Calculations on an O atom (bonded to 2 Ga and 1 Zn; 2.87 Å from the defect) at interstitial H (charge +1; as a hydroxyl; nearest metals Ga at 2.4 Å, Zn at 2.4 Å, Ga at 3.0 Å, Zn at 3.1 Å and Zn at 3.5 Å) in a-GaZnO (Ga:Zn = 1:1) with DFT-r2SCAN (remark: such values missed their lab check; a learned potential made the glass) yield a NQCC C_Q for ¹⁷O of 5.26 MHz and an asymmetry η$_{Q}$ of the quadrupole coupling tensor of 0.64. With HSE06 on r²SCAN geometries, we obtain for an O atom (bonded to 3 Ga at 1.85 to 1.93 Å) (the higher in coupling of 2 such) in amorphous form of Ga$_{2}$O$_{3}$ (pristine, quenched model 6) (remark: such values missed their lab check; a learned potential made the glass) a NQCC C_Q for ¹⁷O of 5.34 MHz. Calculations on an O atom (bonded to 1 In and 2 Ga at 1.90 to 2.09 Å) in a-InGaO (In:Ga = 1:2) (pristine, quenched model 4) with DFT-r2SCAN (remark: such values missed their lab check; a learned potential made the glass) yield a NQCC C_Q for ¹⁷O of 5.17 MHz and an asymmetry η$_{Q}$ of the quadrupole coupling tensor of 0.41. Calculations on an O atom (bonded to 1 In and 4 Zn; 3.35 Å from the defect) at two interstitial H from a split H2 (charge 0; as one H on metal and a hydroxyl; the metals nearest to either H are Zn at 1.6 Å, Zn at 2.3 Å, Zn at 2.4 Å, Zn at 2.4 Å and Zn at 2.6 Å) in a-InZnO (In:Zn = 1:3) with LAK on r²SCAN geometries (remark: such values missed their lab check; a learned potential made the glass) yield a NQCC C_Q for ¹⁷O of -0.76 MHz. Calculations on an O atom (bonded to 1 In and 2 Ga; 2.98 Å from the defect) at an O vacancy (charge +2; the missing O was bonded to 2 Ga and 1 Zn; nearest metals Ga at 1.9 Å, Zn at 2.1 Å, Ga at 2.6 Å, Ga at 3.4 Å and Ga at 3.4 Å) in In-Ga-Zn oxide (amorphous, 1:4:1 metal atomic ratio) with LAK on r²SCAN geometries (remark: such values missed their lab check; a learned potential made the glass; includes a lasting rearrangement of the glass) yield a NQCC C_Q for ¹⁷O of 4.50 MHz. Calculations on an O atom (bonded to 2 In and 1 Ga; to 2 In and 2 Ga without the defect; 3.62 Å from the defect) at interstitial H (charge -1; as a hydroxyl; nearest metals Ga at 2.3 Å, In at 2.3 Å, In at 2.6 Å, In at 2.9 Å and Ga at 2.9 Å) in In-Ga-Zn oxide (amorphous, 3:2:1 metal atomic ratio) with HSE06 on r²SCAN geometries (remark: such values missed their lab check; a learned potential made the glass; it may ionize in a larger cell; metals trap two of the electrons, and in HSE06 such forms are almost never as stable as charge +1) yield a NQCC C_Q for ¹⁷O of 2.69 MHz. Calculations on an O atom (bonded to 3 Ga; 3.58 Å from the defect) at an O vacancy holding one H (charge -1; as H on metal; the missing O was bonded to 3 Ga; nearest metals Ga at 1.6 Å, Ga at 1.7 Å, Ga at 2.2 Å, Ga at 3.2 Å and Ga at 3.3 Å) in amorphous Ga-Zn oxide (Ga:Zn = 5:1) with LAK on r²SCAN geometries (remark: such values missed their lab check; a learned potential made the glass; metals trap two of the electrons) yield a NQCC C_Q for ¹⁷O of -4.46 MHz. With HSE06 on r²SCAN geometries, we obtain for an O atom (bonded to 3 In at 2.01 to 2.19 Å) in amorphous In-Ga-Zn oxide (In:Ga:Zn = 3:1:1) (defect-free, quenched sample 8) (remark: such values missed their lab check; a learned potential made the glass) a NQCC C_Q for ¹⁷O of 6.57 MHz. Calculations on an O atom (bonded to 4 In; 3.55 Å from the defect) at an O vacancy (charge +2; the missing O was bonded to 2 In and 1 Ga; nearest metals Ga at 1.9 Å, In at 2.5 Å, In at 2.8 Å, In at 3.2 Å and In at 3.6 Å) in a-InGaO (In:Ga = 2:1) with DFT-r2SCAN (remark: such values missed their lab check; a learned potential made the glass; includes a lasting rearrangement of the glass) yield a NQCC C_Q for ¹⁷O of -2.00 MHz and an asymmetry η$_{Q}$ of the quadrupole coupling tensor of 0.73. With DFT-r2SCAN, we obtain for an O atom (bonded to 2 In, 1 Ga and 1 Zn at 1.88 to 2.23 Å) in In-Ga-Zn oxide (amorphous, 2:3:1 metal atomic ratio) (pristine, quenched model 5) (remark: such values missed their lab check; a learned potential made the glass) a NQCC C_Q for ¹⁷O of 4.54 MHz and an asymmetry η$_{Q}$ of the quadrupole coupling tensor of 0.53. With HSE06 on r²SCAN geometries, we obtain for an O atom (bonded to 2 In and 2 Zn; 3.02 Å from the defect) at an O vacancy (charge 0; the missing O was bonded to 2 In and 2 Zn; nearest metals In at 1.7 Å, Zn at 2.1 Å, Zn at 2.4 Å, In at 2.6 Å and Zn at 3.2 Å) in a-InZnO (In:Zn = 1:2) (remark: such values missed their lab check; a learned potential made the glass; it may ionize in a larger cell; the sign means little, as η is near 1) a NQCC C_Q for ¹⁷O of -2.45 MHz. With HSE06 on r²SCAN geometries, we obtain for an O atom (bonded to 3 In and 1 Zn; 3.07 Å from the defect) at an O vacancy (charge +2; the missing O was bonded to 2 In and 2 Zn; nearest metals Zn at 1.8 Å, In at 2.6 Å, Zn at 2.6 Å, In at 2.7 Å and In at 3.4 Å) in amorphous In-Ga-Zn oxide (In:Ga:Zn = 2:1:3) (remark: such values missed their lab check; a learned potential made the glass; includes a lasting rearrangement of the glass) a NQCC C_Q for ¹⁷O of -2.83 MHz. Calculations on an O atom (bonded to 4 Zn; 3.24 Å from the defect) (the higher in coupling of 2 such) at an O vacancy (charge 0; the missing O was bonded to 4 Zn; nearest metals Zn at 1.5 Å, Zn at 1.5 Å, Zn at 1.9 Å, Zn at 2.4 Å and Zn at 3.4 Å) in a-GaZnO (Ga:Zn = 1:5) with DFT-r2SCAN (remark: such values missed their lab check; a learned potential made the glass) yield a NQCC C_Q for ¹⁷O of 1.89 MHz and an asymmetry η$_{Q}$ of the quadrupole coupling tensor of 0.41. Calculations on an O atom (bonded to 1 In and 2 Zn; to 2 In and 2 Zn without the defect; 2.64 Å from the defect) at an O vacancy holding one H (charge +1; as H on metal; the missing O was bonded to 3 In and 1 Zn; nearest metals In at 2.1 Å, Zn at 2.4 Å, In at 2.6 Å, In at 2.7 Å and In at 3.0 Å) in a-InZnO (In:Zn = 2:1) with DFT-r2SCAN (remark: such values missed their lab check; a learned potential made the glass; includes a lasting rearrangement of the glass) yield a NQCC C_Q for ¹⁷O of 3.44 MHz and an asymmetry η$_{Q}$ of the quadrupole coupling tensor of 0.21. Calculations on an O atom (bonded to 4 In; to 3 In without the defect; 3.79 Å from the defect) at interstitial H (charge +1; as a hydroxyl; nearest metals Zn at 2.3 Å, Ga at 2.5 Å, In at 2.6 Å, In at 3.4 Å and In at 3.4 Å) in In-Ga-Zn oxide (amorphous, 4:1:1 metal atomic ratio) with HSE06 on r²SCAN geometries (remark: such values missed their lab check; a learned potential made the glass; includes a lasting rearrangement of the glass) yield a NQCC C_Q for ¹⁷O of 1.94 MHz. With DFT-r2SCAN, we obtain for an O atom (bonded to 4 In; 3.05 Å from the defect) at an O vacancy holding two H (charge 0; as two H on metals; the missing O was bonded to 3 In; nearest metals In at 1.8 Å, In at 2.3 Å, In at 2.4 Å, In at 3.1 Å and In at 3.3 Å) in a-InZnO (In:Zn = 5:1) (remark: such values missed their lab check; a learned potential made the glass; the sign means little, as η is near 1) a NQCC C_Q for ¹⁷O of -2.36 MHz and an asymmetry η$_{Q}$ of the quadrupole coupling tensor of 0.91. Calculations on an O atom (bonded to 4 In; 3.05 Å from the defect) at interstitial H (charge -1; as H on metal; nearest metals In at 1.7 Å, In at 3.1 Å, In at 3.1 Å, In at 3.2 Å and In at 3.5 Å) in amorphous form of In$_{2}$O$_{3}$ with DFT-r2SCAN (remark: such values missed their lab check; a learned potential made the glass; usually not the lowest form at this charge; includes a lasting rearrangement of the glass) yield a NQCC C_Q for ¹⁷O of 2.44 MHz and an asymmetry η$_{Q}$ of the quadrupole coupling tensor of 0.56. Calculations on an O atom (bonded to 3 Ga; 3.00 Å from the defect) at an O vacancy (charge 0; the missing O was bonded to 2 Ga and 1 Zn; nearest metals Ga at 1.2 Å, Ga at 1.5 Å, Zn at 2.7 Å, Ga at 3.5 Å and Zn at 3.6 Å) in a-GaZnO (Ga:Zn = 2:1) with DFT-r2SCAN (remark: such values missed their lab check; a learned potential made the glass; includes a lasting rearrangement of the glass) yield a NQCC C_Q for ¹⁷O of 5.59 MHz and an asymmetry η$_{Q}$ of the quadrupole coupling tensor of 0.29. With HSE06 on r²SCAN geometries, we obtain for an O atom (bonded to 1 In, 1 Ga and 1 Zn at 1.88 to 2.08 Å) in amorphous In-Ga-Zn oxide (In:Ga:Zn = 1:3:2) (defect-free, quenched sample 8) (remark: such values missed their lab check; a learned potential made the glass) a NQCC C_Q for ¹⁷O of 3.02 MHz. Calculations on an O atom (bonded to 3 Ga; 2.43 Å from the defect) at an O vacancy holding one H (charge -1; as H on metal; the missing O was bonded to 3 Ga; nearest metals Ga at 1.8 Å, Ga at 1.8 Å, Ga at 2.6 Å, Ga at 3.4 Å and Ga at 3.5 Å) in a-InGaO (In:Ga = 1:5) with LAK on r²SCAN geometries (remark: such values missed their lab check; a learned potential made the glass; metals trap two of the electrons, and in HSE06 such forms are almost never as stable as charge +1; includes a lasting rearrangement of the glass; the sign means little, as η is near 1) yield a NQCC C_Q for ¹⁷O of 3.29 MHz. Calculations on an O atom (bonded to 3 Ga at 1.86 to 1.92 Å) in amorphous In-Ga-Zn oxide (In:Ga:Zn = 1:2:1) (defect-free, quenched sample 8) with HSE06 on r²SCAN geometries (remark: such values missed their lab check; a learned potential made the glass) yield a NQCC C_Q for ¹⁷O of 4.71 MHz. Calculations on an O atom (bonded to 3 In and 1 Ga; 3.21 Å from the defect) at interstitial H (charge -1; as H on metal; nearest metals In at 1.8 Å, In at 1.9 Å, In at 3.0 Å, In at 3.1 Å and In at 3.1 Å) in a-InGaO (In:Ga = 3:1) with DFT-r2SCAN (remark: such values missed their lab check; a learned potential made the glass; usually not the lowest form at this charge) yield a NQCC C_Q for ¹⁷O of 1.51 MHz and an asymmetry η$_{Q}$ of the quadrupole coupling tensor of 0.80. Calculations on an O atom (bonded to 1 Ga and 3 Zn; 3.35 Å from the defect) at an O vacancy (charge 0; the missing O was bonded to 1 Ga and 3 Zn; nearest metals Zn at 1.6 Å, Zn at 1.7 Å, Ga at 1.8 Å, Zn at 2.3 Å and Zn at 3.5 Å) in a-GaZnO (Ga:Zn = 1:2) with DFT-r2SCAN (remark: such values missed their lab check; a learned potential made the glass) yield a NQCC C_Q for ¹⁷O of 2.45 MHz and an asymmetry η$_{Q}$ of the quadrupole coupling tensor of 0.81. Calculations on an O atom (bonded to 1 Ga and 3 Zn; 3.06 Å from the defect) at an O vacancy (charge 0; the missing O was bonded to 1 Ga and 2 Zn; nearest metals Zn at 1.3 Å, Ga at 1.6 Å, Ga at 2.8 Å, Zn at 2.9 Å and Zn at 3.4 Å) in amorphous In-Ga-Zn oxide (In:Ga:Zn = 1:3:6) with HSE06 on r²SCAN geometries (remark: such values missed their lab check; a learned potential made the glass; the sign means little, as η is near 1) yield a NQCC C_Q for ¹⁷O of 3.00 MHz. With HSE06 on r²SCAN geometries, we obtain for an O atom (bonded to 3 In; 3.98 Å from the defect) at interstitial H (charge +1; as a hydroxyl; nearest metals Ga at 2.4 Å, In at 2.6 Å, In at 2.6 Å, In at 2.7 Å and In at 2.9 Å) in a-InGaO (In:Ga = 1:1) (remark: such values missed their lab check; a learned potential made the glass) a NQCC C_Q for ¹⁷O of 6.19 MHz. Calculations on an O atom (bonded to 2 In and 2 Zn; 3.01 Å from the defect) at interstitial H (charge -1; as a hydroxyl; nearest metals Zn at 2.5 Å, In at 2.6 Å, In at 2.7 Å, In at 2.7 Å and In at 2.7 Å) in melt-quenched amorphous InGaZnO$_{4}$ (quench rate 3 K/ps) with LAK on r²SCAN geometries (remark: such values missed their lab check; a learned potential made the glass; metals trap two of the electrons, and in HSE06 such forms are almost never as stable as charge +1; includes a lasting rearrangement of the glass) yield a NQCC C_Q for ¹⁷O of -1.15 MHz. Calculations on an O atom (bonded to 2 In and 2 Zn; 3.22 Å from the defect) at an O vacancy holding one H (charge +1; as H on metal; the missing O was bonded to 4 Zn; nearest metals Zn at 1.9 Å, Zn at 2.0 Å, Zn at 2.1 Å, Zn at 2.1 Å and Zn at 3.5 Å) in a-InZnO (In:Zn = 1:5) with HSE06 on r²SCAN geometries (remark: such values missed their lab check; a learned potential made the glass) yield a NQCC C_Q for ¹⁷O of 2.90 MHz. With DFT-r2SCAN, we obtain for an O atom (bonded to 4 Zn; 3.11 Å from the defect) at an O vacancy (charge +2; the missing O was bonded to 1 Ga and 3 Zn; nearest metals Zn at 1.7 Å, Zn at 2.4 Å, Ga at 2.4 Å, Zn at 3.0 Å and Ga at 3.3 Å) in amorphous In-Ga-Zn oxide (In:Ga:Zn = 1:1:2) (remark: such values missed their lab check; a learned potential made the glass; includes a lasting rearrangement of the glass; the sign means little, as η is near 1) a NQCC C_Q for ¹⁷O of 1.05 MHz and an asymmetry η$_{Q}$ of the quadrupole coupling tensor of 0.92. Calculations on an O atom (of a hydroxyl; neighbours Zn at 2.07 Å (which has 4 O), In at 2.27 Å (6 O), In at 2.37 Å (6 O); H at 0.970 Å; 0.97 Å from the defect) at interstitial H (charge +1; as a hydroxyl; nearest metals Zn at 2.4 Å, In at 2.7 Å, In at 2.7 Å, In at 2.8 Å and Zn at 2.9 Å) in In-Ga-Zn oxide (amorphous, 2:1:2 metal atomic ratio) with LAK on r²SCAN geometries (remark: such values missed their lab check; a learned potential made the glass) yield a NQCC C_Q for ¹⁷O of -6.30 MHz and an asymmetry η$_{Q}$ of the quadrupole coupling tensor of 0.37. Calculations on an O atom (bonded to 2 In and 1 Zn; to 3 In and 1 Zn without the defect; 3.64 Å from the defect) at interstitial H (charge -1; as H on metal; nearest metals Zn at 1.6 Å, In at 2.0 Å, Zn at 2.4 Å, Zn at 2.7 Å and Zn at 3.1 Å) in amorphous In-Zn oxide (In:Zn = 1:1) with HSE06 on r²SCAN geometries (remark: such values missed their lab check; a learned potential made the glass; usually not the lowest form at this charge; includes a lasting rearrangement of the glass) yield a NQCC C_Q for ¹⁷O of -2.91 MHz. With DFT-r2SCAN, we obtain for an O atom (bonded to 4 In at 2.11 to 2.35 Å) in In-Ga-Zn oxide (amorphous, 10:1:1 metal atomic ratio) (pristine, quenched model 7) (remark: such values missed their lab check; a learned potential made the glass; the sign means little, as η is near 1) a NQCC C_Q for ¹⁷O of -2.42 MHz and an asymmetry η$_{Q}$ of the quadrupole coupling tensor of 0.96.